Within r²SCAN, the point defect $\mathrm{Sc_{Pt}}$ in fct CoPt (1 in 16) is found to have a DOS within ~0.4 eV of E$_F$ of 0.846 states/eV per atom, a spin polarization near the Fermi level of -64.82 %, a net spin magnetisation per cell of 35.94 μB and a largest single-site spin moment (m$_{max}$) of 2.081 μB.